DFT results

At the r2SCAN+U level, the (001) surface plane of Fe1 K1 Na2 O3 [Pnma, orthorhombic] (2 Na termination above O) shows a surface energy γ of 1.0 J m-2. According to DFT-r2SCAN, the (11-1) surface plane of Cu2 Ge1 Hg1 S1 Se3 [Cm, monoclinic] (S termination above Cu) has an electron work function of 6.0 eV.